formula & symmetry & case & method & remark & result \\
\hline
BeCu$_{2}$SiTe$_{4}$ & I$\bar{4}$2m, No. 121 & Sb$_{Te}$ center, site fraction 1/16 & DFT (r2SCAN) & - & computed gap between filled and empty levels 0.000 eV \\
CaMgP2Se6 & R3 & sheet, 4 layers & DFT (LDA) & - & ionization energy 6.37 eV \\
MgCd$_{2}$Zn$_{3}$Te$_{6}$ & Pmm2, No. 25 & neutral v$_{Te}$ center (site 4 of 6), 24-atom supercell, elemental reference states & DFT (r2SCAN) & - & formation energy 3.35 eV \\
ZrNbV$_{4}$ & F$\bar{4}$3m, No. 216 & Sc$_{Zr}$ center, site fraction 1/4 & LAK & doubtful: it includes the strain energy of another functional's geometry & substitution energy 0.81 eV \\
In$_{8}$Te$_{2}$Se$_{3}$S$_{3}$ & Cm, No. 8 & - & DFT (LDA) & doubtful: the gap is so narrow that the bands may be inverted & mean electron effective mass 0.07 m_e \\
Rh2NiZn3 & P-3m1 & - & HISS & - & density of states within about 0.4 eV of the Fermi level 0.255 states/eV per atom \\
InCrO$_{3}$ & R$\bar{3}$, No. 148 & neutral H$_{i}$ center, 40-atom host supercell & r²SCAN+rVV10 & - & net spin moment of the cell 24.93 μB; largest spin moment on one atom 3.122 μB \\
Bi2Sb4S2Te7 & P3m1 & neutral S vacancy (3-fold site), 45-atom cell, from the pure elements & mBEEF & doubtful: it includes the strain energy of another functional's geometry & formation energy 1.12 eV \\